r2SCAN gives monoclinic ordered InI<sub>0.5</sub>Cl<sub>0.5</sub> [C2/m, #12] (remark: doubtful: it relaxed to a cell whose proportions differ from the given one's by over 8%) a compression modulus of 11 GPa.
LDA predicts that rhombohedral VPbO<sub>2</sub> [R-3m, #166] (ε_[11-20] = +1%, uniaxial) has a net magnetic moment μ of 0.45 μB per atom.
MS-B86bl gives Cr3N [P6322] a volume of 10.0 Å^3/atom.
r2SCAN gives trigonal Ba<sub>2</sub>SeH<sub>2</sub> [P-3m1, #164] a hole eff. mass (directional harmonic avg.) of 0.709 m_0.
PET-MAD-S 1.6 (machine-learned potential) gives rhombohedral LiCa<sub>2</sub>AgCl<sub>6</sub> [R3, #146] a Hill-averaged shear modulus G<sub>H</sub> of 11.55 GPa, an E<sub>VRH</sub> of 30.98 GPa, an elastic stiffness coefficient c<sub>11</sub> of 46.72 GPa, an elastic stiffness coefficient c<sub>12</sub> of 25.64 GPa, an elastic stiffness coefficient c<sub>13</sub> of 25.57 GPa and an elastic stiffness coefficient c<sub>33</sub> of 46.76 GPa.
MS0 gives tetragonal Nb<sub>2</sub>Mn [I4/mcm, #140] a net magnetic moment μ of 0.41 μB per atom.
r2SCAN gives tetragonal ordered Hf<sub>0.5</sub>Zr<sub>0.5</sub>Cu [P4mm, #99] a DOS near E<sub>F</sub> (about ±0.2 eV) of 0.542 states/eV per atom and a Fermi-surface average of v<sub>F</sub> of 4.771 10⁵ m/s.
PBEsol predicts that tetragonal Cs<sub>2</sub>AuH<sub>5</sub> [I4mm, #107] has a wavenumber of the lowest-lying optical phonon at the Brillouin zone centre (negative if imaginary) of 48.17 cm^-1.
HSE06 predicts that tetragonal LaTaO<sub>4</sub> [I4<sub>1</sub>/amd, #141] has a ρ<sub>calc</sub> of 6.431 g/cm³, an average nearest-neighbour interatomic distance of 1.946 Å, a cell length a of 7.592 Å, a c lattice constant of 6.877 Å and an average distance from the Ta site to its 4 nearest neighbors of 1.845 Å.
MACE-MPA-0 (machine-learned potential) gives hexagonal Ti<sub>2</sub>PtLiIn<sub>2</sub> [P-6m2, #187] (remark: without LO-TO splitting) a maximum zone-center phonon frequency (no LO-TO splitting) of 406 cm^-1.
PET-OMat-S (machine-learned potential) gives In2GaPSb2 [P-4m2] (on the lattice of In2GaAsSb2) a wavenumber of the lowest-lying optical phonon at the Brillouin zone centre (negative if imaginary) of 33.82 cm^-1.
SevenNet-l3i5 (machine-learned potential) gives tetragonal BeZnS<sub>2</sub> [I-42d, #122] a volume of 17.1 Å^3/atom.
PBEsol gives MgLaNi2Ga2 [P-3m1] an elastic stiffness coefficient c<sub>33</sub> of 139.3 GPa, an elastic stiffness coefficient c<sub>44</sub> of 35.61 GPa, a direction-averaged Drude plasma frequency of 4.158 eV, an intraband plasma frequency ω<sub>p</sub> (E ∥ ab) of 4.673 eV, a Drude plasma energy ħω_p along the c axis of 2.864 eV and a (ρλ)_avg over directions of 14.27 10⁻¹⁶ Ω m².
PBEsol gives TaPt3 [P4/mmm] a ρ<sub>calc</sub> of 20.53 g/cm³, an average nearest-neighbour interatomic distance of 2.770 Å, a cell length a of 2.792 Å, a c lattice constant of 7.951 Å and an average distance from the Ta site to its 12 nearest neighbors of 2.773 Å.
AM05 gives tetragonal Ti<sub>4</sub>WRu<sub>3</sub> [P4/mmm, #123] a DOS near E<sub>F</sub> (about ±0.2 eV) of 0.539 states/eV per atom.
HSE06 predicts that MgSnTe2 [R-3m] (at 1 GPa) has a volume of 28.6 Å^3/atom.
LDA predicts that Pd2Au [I4/mmm] has a DOS near E<sub>F</sub> (about ±0.2 eV) of 1.304 states/eV per atom and a Fermi-surface average of v<sub>F</sub> of 3.087 10⁵ m/s.
HSE06 predicts that monoclinic ordered In<sub>0.25</sub>Ga<sub>0.5</sub>Al<sub>0.25</sub>As<sub>0.25</sub>Sb<sub>0.75</sub> [Cm, #8] has an electron effective mass of 0.05 m_0.
optPBE-vdW gives CsCl-type TiRh a ΔH<sub>f</sub> of -0.73 eV per atom. In the lab, TiRh (phase not stated) shows a formation enthalpy of -143 kJ/mol (calorimetry at 1400 K, high-temperature mixing calorimetry).
MGGAC gives monoclinic AlPO<sub>4</sub> [P2<sub>1</sub>, #4] a theoretical energy gap of 6.79 eV. In the lab, AlPO4 (phase not stated) shows an optical gap of 8.1 eV.
MACE-MPA-0 (machine-learned potential) gives orthorhombic SnP<sub>3</sub> [Pmm2, #25] (remark: doubtful: it relaxed to a cell whose proportions differ from the given one's by over 8%) a wavenumber of the lowest-lying optical phonon at the Brillouin zone centre (negative if imaginary) of -301.3 cm^-1.
AM05 gives tetragonal WNi<sub>3</sub>Cu<sub>2</sub> [P4/mmm, #123] a theoretical energy gap of 0.00 eV.
HISS+SOC predicts that cubic Pt<sub>3</sub>Pb [Pm-3m, #221] (in the Pt<sub>3</sub>Al lattice) (remark: without LO-TO splitting) has a maximum zone-center phonon frequency (no LO-TO splitting) of 233 cm^-1.
r2SCAN gives rhombohedral CuFe<sub>2</sub>IO<sub>6</sub> [R3, #146] (remark: without LO-TO splitting) a maximum zone-center phonon frequency (no LO-TO splitting) of 639 cm^-1.